Calculated properties

Crystal & Symmetry & Case & Theory & Remark & Result \\
\hline
epsilon-indium monoselenide & P-6m2 & n-type carriers & HSE06+SOC & - & Seebeck coefficient at room temperature and a carrier concentration of 1e+18 cm⁻³ -232 μV/K; Seebeck coefficient at room temperature and a carrier concentration of 1e+19 cm⁻³ -81 μV/K; Seebeck coefficient at room temperature and a carrier concentration of 1e+20 cm⁻³ -20 μV/K \\
brownmillerite-type Sr$_2$In$_2$O$_5$ & - & n-type carriers & r2SCAN+SOC & - & Seebeck coefficient at room temperature and a carrier concentration of 1e+18 cm⁻³ -350 μV/K; Seebeck coefficient at room temperature and a carrier concentration of 1e+19 cm⁻³ -166 μV/K; Seebeck coefficient at room temperature and a carrier concentration of 1e+20 cm⁻³ -47 μV/K \\
orthorhombic calcium peroxide & Immm & positive charge carriers (holes) & r2SCAN+SOC & - & Seebeck coefficient at room temperature and a carrier concentration of 1e+18 cm⁻³ 605 μV/K; Seebeck coefficient at room temperature and a carrier concentration of 1e+19 cm⁻³ 407 μV/K; Seebeck coefficient at room temperature and a carrier concentration of 1e+20 cm⁻³ 217 μV/K; Seebeck coefficient at room temperature and a carrier concentration of 1e+21 cm⁻³ 76 μV/K \\
orthorhombic Sr$_3$ZnO$_4$ & Cmmm & positive charge carriers (holes) & HSE06+SOC & - & Seebeck coefficient at room temperature and a carrier concentration of 1e+18 cm⁻³ 644 μV/K; Seebeck coefficient at room temperature and a carrier concentration of 1e+19 cm⁻³ 447 μV/K; Seebeck coefficient at room temperature and a carrier concentration of 1e+20 cm⁻³ 264 μV/K; Seebeck coefficient at room temperature and a carrier concentration of 1e+21 cm⁻³ 129 μV/K \\
rhombohedral barium titanate & - & positive charge carriers (holes) & HSE06+SOC & - & Seebeck coefficient at room temperature and a carrier concentration of 1e+18 cm⁻³ 741 μV/K; Seebeck coefficient at room temperature and a carrier concentration of 1e+19 cm⁻³ 542 μV/K; Seebeck coefficient at room temperature and a carrier concentration of 1e+20 cm⁻³ 346 μV/K; Seebeck coefficient at room temperature and a carrier concentration of 1e+21 cm⁻³ 160 μV/K \\
monoclinic Cd$_2$ZnTe$_3$ & Cc & n-type carriers & r2SCAN+SOC & - & Seebeck coefficient at room temperature and a carrier concentration of 1e+18 cm⁻³ -201 μV/K; Seebeck coefficient at room temperature and a carrier concentration of 1e+19 cm⁻³ -66 μV/K \\
MgAgAs-type ErPdSb & - & n-type carriers & r2SCAN+SOC & The undoped crystal's own electrons and holes change the coefficient by 10 μV/K or more up to 10¹⁸ per cm³ at 300 K, up to 10²⁰ at 600 K and up to 10²⁰ at 900 K, and the second set's often at heavier doping and lower temperature too. Those values, of which some even have their sign reversed, hang on the gap, and on giving electrons and holes the same relaxation time. In the DFT code and without spin-orbit coupling, HSE06 gives these bands a gap of 0.43 eV & Seebeck coefficient at room temperature and a carrier concentration of 1e+18 cm⁻³ -330 μV/K; Seebeck coefficient at room temperature and a carrier concentration of 1e+19 cm⁻³ -391 μV/K; Seebeck coefficient at room temperature and a carrier concentration of 1e+20 cm⁻³ -201 μV/K; Seebeck coefficient at room temperature and a carrier concentration of 1e+21 cm⁻³ -52 μV/K \\
tetragonal BiOSe & I4/mmm & positive charge carriers (holes) & HSE06+SOC & - & Seebeck coefficient at room temperature and a carrier concentration of 1e+18 cm⁻³ 679 μV/K; Seebeck coefficient at room temperature and a carrier concentration of 1e+19 cm⁻³ 480 μV/K; Seebeck coefficient at room temperature and a carrier concentration of 1e+20 cm⁻³ 285 μV/K; Seebeck coefficient at room temperature and a carrier concentration of 1e+21 cm⁻³ 100 μV/K \\